DFT results

Q: What does OFR2 give for Zr3AlSe (space group Cmcm)?
A: The electronic density of states near the Fermi level (within about 0.2 eV) is 0.637 states/eV per atom.

Task: estimate the PBEsol result for Ag4Co (space group Ibam) (under uniaxial strain of +1.5% in the [100] direction).
Answer: electronic density of states near the Fermi level (within about 0.2 eV) 0.714 states/eV per atom, spin polarisation of the electronic states near the Fermi level -59.31 %, largest single-site spin moment (m_max) 1.649 Bohr magnetons, energy relative to the unstrained structure 0.539 meV/atom and axial stress under uniaxial loading (tensile positive) 0.704 GPa